Ti$_3$Au$_2$B$_4$ [P$\bar{3}$m1] by DFT-r2SCAN -> resistivity × mean free path (ρλ) 21.3 10⁻¹⁶ Ω m², resistivity–mean free path product along the most favorable axis 18.3 10⁻¹⁶ Ω m², ρ × λ (worst-case axis) 31.6 10⁻¹⁶ Ω m², majority-minus-minority spin polarisation of the current 0.00 %
CsTa9W4GaBi4 [Pmmm] by DFT-r2SCAN -> resistivity × mean free path (ρλ) 61.4 10⁻¹⁶ Ω m², resistivity–mean free path product along the most favorable axis 40.8 10⁻¹⁶ Ω m², majority-minus-minority spin polarisation of the current 0.00 %
Ta$_2$W$_2$As [P4mm] by DFT-r2SCAN -> resistivity × mean free path (ρλ) 19.2 10⁻¹⁶ Ω m², resistivity–mean free path product along the most favorable axis 15.8 10⁻¹⁶ Ω m², ρ × λ (worst-case axis) 33.8 10⁻¹⁶ Ω m², majority-minus-minority spin polarisation of the current 0.00 %